DFT results

disodium disilicate (#39) by AFQMC on the volume (against r2SCAN) → correction by AFQMC to the volume 0.4 %